La2FeZnO6 [R-3]
functional: DFT-LDA
remark: doubtful: it includes the strain energy of another functional's geometry
formation enthalpy: -2.8 eV/atom

ZrAuZn2 [Fm-3m, cubic]
functional: r2SCAN meta-GGA
formation enthalpy: -0.3 eV/atom

LuSc3N2O3 [Cm, monoclinic]
functional: r²SCAN+D3(BJ)-ATM
remark: doubtful: it includes the strain energy of another functional's geometry
formation enthalpy: -2.9 eV/atom

NaGaTe2 [I4/mcm]
functional: rVV10
formation enthalpy: -0.6 eV/atom

Hf6C2O [P-31m, trigonal]
functional: DFT (PBEsol)
formation enthalpy: -1.0 eV/atom

CdHg3Te4 [Pmm2, orthorhombic]
functional: PET-OMat-S (machine-learned potential)
formation enthalpy: -0.2 eV/atom

Co4HfZrGe4 [Cmmm]
functional: AM05
remark: doubtful: it includes the strain energy of another functional's geometry
formation enthalpy: -0.5 eV/atom

AlGa4NPAs3 [Cm, monoclinic]
functional: HSE06 hybrid DFT
formation enthalpy: -0.4 eV/atom

Zr3TiN [Pm-3m, cubic]
functional: TM
formation enthalpy: -0.8 eV/atom

zircon-type BTaO4
functional: DFT (PBEsol)
formation enthalpy: -2.8 eV/atom

Fe2BC [Amm2, orthorhombic]
functional: HSE06 hybrid DFT
formation enthalpy: 0.2 eV/atom

LiFe2Si [Fm-3m, cubic]
functional: MACE-MPA-0 (machine-learned potential)
formation enthalpy: -0.2 eV/atom

K2CdSiTe4 [I-42m, tetragonal]
functional: DFT (PBEsol)
formation enthalpy: -0.6 eV/atom

Sr6Mg3Zn2Cu [Cmmm, orthorhombic]
functional: DFT-LDA
remark: doubtful: it includes the strain energy of another functional's geometry
formation enthalpy: 0.0 eV/atom

KRbAl2Te4 [P2/m, monoclinic]
functional: DFT (PBEsol)
formation enthalpy: -0.7 eV/atom

erbium oxysulfide [P-3m1, trigonal]
functional: r2SCAN meta-GGA
formation enthalpy: -3.6 eV/atom

Ta3Te4 [P6_3/m, hexagonal]
functional: r²SCAN+SOC
formation enthalpy: -0.3 eV/atom

ScCu3Ga2O6 [P-3m1]
functional: r2SCAN meta-GGA
formation enthalpy: -1.8 eV/atom

Sn2S3Te [Pm, monoclinic]
functional: rVV10
formation enthalpy: -0.3 eV/atom

Y2RhCdAl4 [Amm2, orthorhombic]
functional: r2SCAN meta-GGA
formation enthalpy: -0.6 eV/atom

HgHfBr6 [R-3, rhombohedral]
functional: SevenNet-0+D3(BJ) (machine-learned potential)
formation enthalpy: -1.3 eV/atom

BaMn2Bi2 [P-3m1]
functional: SevenNet-0 (machine-learned potential)
remark: not the ground state
formation enthalpy: -0.1 eV/atom

BaPtTlSn2 [Imm2]
functional: r2SCAN meta-GGA
formation enthalpy: -0.6 eV/atom

CdZn4O5 [R3m, rhombohedral]
functional: TPSS
remark: doubtful: it includes the strain energy of another functional's geometry
formation enthalpy: -1.3 eV/atom